r2SCAN+SOC gives Ti2Co (space group I4/mmm, No. 139) (at a pressure of 2 GPa) a net magnetization of 0.18 μB/atom.
HSE06 predicts that ordered In0.8Ga0.2P0.2Sb0.8 (space group R3m, No. 160) has an average volume per atom of 32.1 Å3/atom.
r2SCAN predicts that Tl2PdCl3Br (space group Amm2) (+0.8% uniaxial strain along [001]) has an average volume per atom of 31.9 Å3/atom.
r2SCAN predicts that LiBaAlSb2 (space group I-4m2, No. 119) has an average volume per atom of 28.2 Å3/atom.
r2SCAN+D3(BJ) gives Zr3S2Se4 (space group P-3m1) (+2% biaxial strain in the (0001) plane, other dimensions held) a ⟨dNN⟩ of 2.665 Å, a shortest S–neighbor distance in the first coordination shell of 2.598 Å and a d_max from S to its first coordination shell of 2.598 Å.
SevenNet-l3i5 (machine-learned potential) predicts that lithium hexafluoroplumbate (space group P-31m, No. 162) has a bulk modulus K of 49 GPa.
HSE06 predicts that ZrV4W (space group F-43m, No. 216) (at a pressure of 3 GPa) has a calculated bandgap of 0.00 eV.
PBEsol predicts that IrIn6 (space group P4/mmm) has a lowest zone-centre optic mode frequency (negative when imaginary) of 32.16 cm^-1.